Computed values

Ag1 Ca1 Sn2 (P4/mmm); DFT-r2SCAN; unscreened plasma energy of free electrons 6.96 eV; least unscreened plasma energy over polarisations 5.92 eV; lowest plasmon 12.53 eV; plasmonic quality −ε1/ε2 at 633 nm 0.93; sunlight absorbed by an opaque piece 25 %; daylight through a 10 nm film 26 %
Al3 Mg1 Pd1 (Pnma); DFT-r2SCAN; unscreened plasma energy of free electrons 4.80 eV; least unscreened plasma energy over polarisations 3.89 eV; lowest plasmon 15.37 eV; plasmonic quality −ε1/ε2 at 633 nm 0.43; sunlight absorbed by an opaque piece 29 %; daylight through a 10 nm film 15 %
Cr1 Fe3 (Cmmm); DFT-r2SCAN; unscreened plasma energy of free electrons 5.19 eV; least unscreened plasma energy over polarisations 4.33 eV; lowest plasmon 7.36 eV; plasmonic quality −ε1/ε2 at 633 nm 0.04; sunlight absorbed by an opaque piece 37 %; daylight through a 10 nm film 18 %
Hf1 Mn4 Sc1 (F-43m); DFT-r2SCAN; unscreened plasma energy of free electrons 2.96 eV; lowest plasmon 15.30 eV; plasmonic quality −ε1/ε2 at 633 nm 0.10; sunlight absorbed by an opaque piece 43 %; daylight through a 10 nm film 24 %; mean interband ε2 from 800 to 2500 nm 38
Au1 Ca8 Mg2 (C2/m); DFT-r2SCAN; unscreened plasma energy of free electrons 3.08 eV; least unscreened plasma energy over polarisations 3.01 eV; lowest plasmon 9.43 eV; plasmonic quality −ε1/ε2 at 633 nm 1.4; sunlight absorbed by an opaque piece 28 %; daylight through a 10 nm film 57 %
In1 Sb1 Sc2 (I-4m2); DFT-r2SCAN; unscreened plasma energy of free electrons 3.35 eV; least unscreened plasma energy over polarisations 2.63 eV; lowest plasmon 14.23 eV; sunlight absorbed by an opaque piece 47 %; daylight through a 10 nm film 22 %; width of hyperbolic range 0.00 eV
Ta2NbMo (Fm-3m); DFT-r2SCAN; unscreened plasma energy of free electrons 8.36 eV; lowest plasmon 14.37 eV; plasmonic quality −ε1/ε2 at 633 nm 0.15; sunlight absorbed by an opaque piece 33 %; daylight through a 10 nm film 26 %; mean interband ε2 from 800 to 2500 nm 16
ordered Ta0.5Nb0.5W0.5Mo1.5 (P21/m); DFT-r2SCAN; unscreened plasma energy of free electrons 6.72 eV; least unscreened plasma energy over polarisations 6.44 eV; lowest plasmon 10.89 eV; plasmonic quality −ε1/ε2 at 633 nm 0.11; sunlight absorbed by an opaque piece 34 %; daylight through a 10 nm film 17 %